Calculations on one impact of a neutral 35 eV Ar atom on reconstructed variant of F-bearing amorphous Al2O3 (normal incidence, aimed 0.1 Å from the highest atom (F), path passing 0.07 Å from F 1.3 Å above the top and 0.98 Å from Al at the top, slab at 0 K, depth below the host's highest atom (negative above)) with r2SCAN molecular dynamics (remark: one trajectory, not a mean; a learned potential made the glass) yield a gain in potential energy (at 291.7 fs) of 13.85 eV and a gain in potential energy (at 333.7 fs) of 11.74 eV.
Calculations on one impact of a neutral 50 eV Ar atom on Si(100)-(2×1), with one H on each dimer atom (incident at 55° from the normal, on a line that passes 1.07 Å from H 1.4 Å above the top and 1.85 Å from Si at the top, slab at 0 K, depths below the host's highest atom, negative above it) with r2SCAN molecular dynamics (remark: one trajectory, not a mean) yield a gain in potential energy (at 0.8 fs) of -0.01 eV, a gain in potential energy (at 5 fs) of 0.11 eV, a gain in potential energy (at 9.2 fs) of 0.75 eV, a gain in potential energy (at 13.5 fs) of 2.23 eV, a gain in potential energy (at 18.2 fs) of 2.91 eV and a gain in potential energy (at 23.1 fs) of 5.80 eV.
Calculations on one impact of a neutral 15 eV Ar atom on clean W(110) dosed with 14.2 O atoms per nm² (normal incidence, aimed 0.1 Å from the highest atom (O), path passing 0.11 Å from O 1.2 Å above the top and 1.60 Å from W at the top, slab at 0 K, depth below the host's highest atom (negative above)) with r2SCAN molecular dynamics (remark: one trajectory, not a mean) yield a gain in potential energy (at 91.1 fs) of 8.54 eV, a gain in potential energy (at 105.8 fs) of 7.62 eV, a gain in potential energy (at 120.4 fs) of 6.72 eV, a gain in potential energy (at 162 fs) of 6.76 eV and a gain in potential energy (at 327.2 fs) of 4.96 eV.
With r2SCAN molecular dynamics, we obtain for one impact of a neutral 5 eV Cl atom on bare m-HfO2(-111) surface (target at 0 K, bombarded at normal incidence, line of incidence 0.80 Å from O (1.2 Å below the surface) and 1.59 Å from Hf (1.2 Å below), depth zero at the highest host atom, negative on the vacuum side) (remark: the total energy wasn't well conserved; one trajectory, not a mean) a gain in potential energy (at 83.7 fs) of 1.84 eV, a gain in potential energy (at 104.7 fs) of 1.84 eV, a gain in potential energy (at 146.4 fs) of 1.26 eV, a gain in potential energy (at 211.6 fs) of 1.37 eV, a gain in potential energy (at 322.6 fs) of 1.92 eV and a gain in potential energy (at 406.6 fs) of 1.34 eV.
Calculations on the recoil ejection of SiO from the surface of Si0.5Ge0.5(100)-(2×1):H, one H per dimer atom, with an added O areal density of 0.8 nm⁻² (10.31 eV recoil along the outward surface normal applied to SiO as a unit, bridging ligands included, 3 Si-Ge and 1 O-Si surface bonds, Si 2.83 Å beneath the topmost atom, 1.22 nm² supercell, T = 0 K, single MD trajectory) with r2SCAN molecular dynamics yield a gain in potential energy (at 87.3 fs) of 7.27 eV, a gain in potential energy (at 105.3 fs) of 7.38 eV, a gain in potential energy (at 123.3 fs) of 7.62 eV, a gain in potential energy (at 142.8 fs) of 7.64 eV and a gain in potential energy (at 162.3 fs) of 7.63 eV.